## HCl-modified Ge(100) (4.7 HCl nm⁻² added to the bare p(2×2) buckled-dimer surface), recoil ejection of H from the surface, single recoil event of 3.377 eV, H knocked outward at 0° to the surface normal, starting 0.50 Å below the highest atom, 1 H-Ge bond to the substrate, 1.28 nm² supercell at 0 K
r2SCAN molecular dynamics results
kinetic energy of the hydrogen atom's motion normal to the surface at 2.26 fs into the trajectory: 2.22 eV
kinetic energy of the hydrogen atom's motion normal to the surface at 5.41 fs into the trajectory: 0.89 eV
kinetic energy of the hydrogen atom's motion normal to the surface at 10.36 fs into the trajectory: 0.37 eV
kinetic energy of the hydrogen atom's motion normal to the surface at 17.68 fs into the trajectory: 0.18 eV